Computed values

formula  case  theory  remark  molecular adsorption energy (negative if bound) [eV]
methyl-functionalized amorphous SiO2 (model of SiOCH) with 2.8 Si-CH3/nm² and 1.4 OH/nm²  bis(ethylcyclopentadienyl)ruthenium adsorbed on a full inhibitor layer of octylphosphonic acid (bound by OctPO3H2 + OH* → PC8H18O3* + H2O; 0.7 per nm²), 1.45 nm² cell  r²SCAN+rVV10  not checked against measurements; one patch of a glass that a learned potential made; the slab may have a lower form  -0.89